Computed values

| Formula | Symmetry | Case | Theory | Substitution energy E$_{sub}$ [eV] |
|---|---|---|---|---|
| ZrNCl | R-3m | Br substituting for Cl, 1 in 8 | PBE+D3(BJ) | 0.34 |
| Ti$_2$Sn$_2$S$_7$Se | P3m1, trigonal | Bi$_\text{Sn}$ (site 2 of 2), 1 out of 6 | MACE-MPA-0+D3(BJ) (machine-learned potential) | 1.26 |